Formula & Space group & Case & experiment & Method & Remark & Computed bandgap [eV] \\
\hline
C & Fd-3m & - & band gap = 5.5 eV (diamond, 300 K) & RPBE & - & 4.32 \\
rhombohedral ordered Sc₀.₅Al₀.₅N & R-3m, No. 166 & ordered R-3m structure with 12% unlike-atom pairs & - & rev-vdW-DF2 & doubtful: the gap is so narrow that the bands may be crossed or inverted & 0.14 \\
monoclinic MgCdZn₂O₄ & Pm, No. 6 & (100)-plane biaxial strain: +1% & - & HSE06@PBE & - & 2.32 \\
tetragonal Sr₂ZrPbO₆ & P4/mmm, No. 123 & fixed Sr₂ZrTiO₆ cell & - & DFT (LDA) & - & 2.89 \\
B1 lead telluride & - & - & band gap = 0.29 eV (NaCl type, at L) & DFT (r2SCAN) & - & 1.09 \\
2H-tungsten diselenide & - & (0001)-plane biaxial strain: -1.2% & unstrained WSe2 (layer-type, P63/mmc): band gap = 1.2 eV & GW (G₀W₀@PBE) & - & 1.25 \\
B2 TiCo & Pm-3m, No. 221 & -2.25% axial strain in the [111] direction & unstrained TiCo (Pm-3m): band gap = 0 eV (a metal, no gap) & LDA (VWN) & doubtful & 0.00 \\
TiSnS4 & Pc & -1.2% biaxial strain in the (001) plane & - & DFT (r2SCAN) & - & 0.17 \\
Al8Se5S3 & P3m1 & on the lattice of Ga8Se5S3 & - & HSE06@PBE & - & 1.76 \\
ScInN2 & R-3m & -4.5% uniaxial strain along [0001], other dimensions held & - & revPBE & - & 2.04 \\
Ti2CTe2 & I4/mmm & on the lattice of Hf2CTe2 & - & rev-vdW-DF2 & - & 0.00 \\
hexagonal Ca₃Hg₃As₂P & P-6, No. 174 & - & - & DFT (LDA) & - & 0.00 \\
Bi2Al2As3Br3 & - & sheet & - & r²SCAN+rVV10 & - & 1.28 \\
Ge₂Sb₂S₅ & - & ultrathin sheet & - & hybrid DFT (HSE06) & - & 0.99 \\
NaNbSe2 & P63/mmc & - & - & hybrid DFT (HSE06) & - & 0.98 \\
rhombohedral MoSTe & R3m, No. 160 & (0001)-plane biaxial strain: -1.6% & - & HSE06@PBE & - & 0.94 \\
orthorhombic ZrMoPBr & Pmm2, No. 25 & - & - & optB88-vdW & - & 0.00 \\
tetragonal BaTiO3 & P4mm & +3% biaxial strain in the (110) plane & unstrained BaTiO3 (tetragonal, P4mm): band gap = 3.2 eV & DFT (LDA) & - & 1.68 \\
TiNbAl4 & Amm2 & - & - & PBEsol+SOC & - & 0.00 \\
orthorhombic ordered Sn₀.₆₂₅Ge₀.₃₇₅O & Imm2, No. 44 & (001)-plane biaxial strain: +0.75% & - & DFT (r2SCAN) & - & 0.53 \\
orthorhombic ordered W₀.₇₅Mo₀.₂₅O₃ & Pmm2, No. 25 & +3% axial strain in the [001] direction & - & DFT-PBEsol & - & 0.31 \\
hexagonal WSeTe & P6₃mc, No. 186 & (0001)-plane biaxial strain: -1.5% & - & GW (G₀W₀@PBE) & - & 1.03 \\
tetragonal Al₃PAs₂ & I-4m2, No. 119 & - & - & HSE06@PBE & - & 2.11 \\
Li2TaNbS6 & R3 & -2% biaxial strain in the (0001) plane & - & GW (G₀W₀@PBEsol) & - & 1.37 \\